Crystal & Method & Work of separation [J/m²] & Shortest distance across [Å] & Interface dipole [eV] \\
\hline
Pm-3m PbTiO3(100) on Fm-3m PbS(100) & r2SCAN+rVV10 & 0.64 & 2.39 & 0.49 \\